First-principles data

Q: What does r2SCAN give for the neutral point defect Va_Nb (next to 4 Ir and 8 Ru) in tetragonal Ir2Ru7Nb3 in P-4m2 (48-atom cell)?
A: The mean outward shift of the defect site's first shell of neighbours is -0.087 Å and the largest shift of a host atom is 0.105 Å.

Q: What does r2SCAN give for a neutral Cu vacancy (next to 2 Au and 10 Cu) in AuCu3 in Pmmm (32-atom cell, Au-rich)?
A: The formation energy is 1.03 eV.

Task: estimate the PBEsol result for IrRh5Pt2Al8 in Fmmm.
Answer: volume 13.5 Å³ per atom

Task: estimate the OFR2 result for tetragonal ReRa2AgS5O in I4mm.
Answer: volume 22.4 Å³ per atom

Task: estimate the PBEsol result for the point defect C_P (next to 3 Mo and 3 Ta) in trigonal Mo2WTaP4 in P3m1 (1 in 16).
Answer: density of states within about 0.4 eV of the Fermi level 0.384 states/eV per atom

Task: estimate the HSE06 result for the (1 0 0) face of tetragonal NiK2Cl4 in I4/mmm (11.8 Å film) (remark: doubtful: the cells may be in different spin or electronic states, so their differences needn't come from the stated change).
Answer: surface energy 0.23 J/m²

Q: What does r²SCAN+SOC give for the point defect Au_Zr in AlB2-type ZrB2 (1 in 8)?
A: The substitution energy is 6.57 eV.

Q: What does PBEsol give for the neutral point defect Va_Mg (site 3 of 3) in orthorhombic InMg5 in Cmmm (36-atom cell)?
A: The density of states within about 0.4 eV of the Fermi level is 0.452 states/eV per atom.

Q: What does HSE06 give for tetragonal Ag3LiK4Se4 in I-42m?
A: The calculated band gap is 1.86 eV.

Task: estimate the HSE06 result for the neutral point defect Va_Sc (site 1 of 2) in monoclinic Al2Sc3YN6 in C2/m (36-atom cell, from the pure elements) (remark: doubtful: it includes the strain energy of another functional's geometry).
Answer: formation energy 11.65 eV

Task: estimate the HSE06 result for the point defect Al_Sn in monoclinic WSnO5 in C2 (1 in 4).
Answer: calculated gap between filled and empty levels 2.042 eV, net spin moment of the cell 1 μB and largest spin moment on one atom 0.745 μB

Task: estimate the BEEF-vdW result for Cd substituting for V in A15 V3Pd in Pm-3n (1 in 24) (remark: doubtful: it includes the strain energy of another functional's geometry).
Answer: substitution energy 1.05 eV

Q: What does SevenNet-l3i5 (machine-learned potential) give for tetragonal CrHf4N4 in I4/m?
A: The formation energy is -1.32 eV per atom.

Q: What does r2SCAN give for the neutral point defect Bi_Ag in triclinic BiAg2SrF8 in P-1 (36-atom cell)?
A: The mean outward shift of the defect site's first shell of neighbours is 0.047 Å and the largest shift of a host atom is 0.365 Å.

Q: What does PBEsol give for rhombohedral MnLiCl3 in R-3?
A: The density is 2.827 g/cm³, the mean distance to the nearest neighbour is 2.470 Å, the lattice constant a is 6.289 Å, the lattice constant c is 17.31 Å and the mean distance from Li to its 6 nearest neighbours is 2.565 Å.

Q: What does r²SCAN+SOC give for the (1 0 0) face of tetragonal GaCu7Si2 in I4/mmm (4.0 Å film)?
A: The density of states within about 0.2 eV of the Fermi level is 0.299 states/eV per atom.